Computed values

compound; symmetry; functional; result
I1 K2 O1 Rb1; P4/mmm; r²SCAN+rVV10; formation enthalpy -1.42 eV atom⁻¹
In2Ta3Se6; P-6m2; r²SCAN+rVV10; density of states at the Fermi energy including spin-orbit interaction 0.32 per eV per atom
MgWO4; C2/c; r2SCAN meta-GGA; "W 5d orbital occupancy per atom 3.0; barycentre of the filled part of the W 5d band referenced to the valence band edge E_v -4.01 eV; O 2p orbital occupancy per atom 5.0; barycentre of the filled part of the O 2p band referenced to the valence band edge E_v -2.30 eV"
SrBi3; C2/m; r²SCAN+rVV10; mean atomic volume 34.6 Å3/atom
Ni-Pt-In compound Ni2Pt9In; P4/mmm; r2SCAN meta-GGA; "electric field gradient V_zz at Ni 1.75 ×10²¹ V/m²; EFG asymmetry parameter η at the Ni site 0.00; Ni quadrupolar coupling constant C_Q (absolute value) 6.87 MHz; maximum nickel nuclear quadrupole resonance (NQR) frequency 3.44 MHz; electric field gradient V_zz at In 1.33 ×10²¹ V/m²; EFG asymmetry parameter η at the In site 0.00"
ordered Rb0.75K0.25TlCl2; R-3m; r²SCAN+rVV10; "electron eff. mass (ab plane) 0.46 mₑ; electron effective mass along c 0.65 mₑ"
Zr2ZnAs (zirconium zinc arsenide); Amm2; r2SCAN meta-GGA; average imaginary part of the interband relative permittivity (800–2500 nm) 22
TiAuGa; Immm; r2SCAN meta-GGA; "Ga 4p orbital occupancy per atom 2.6; occupied Ga 4p band centre relative to E_F -3.79 eV"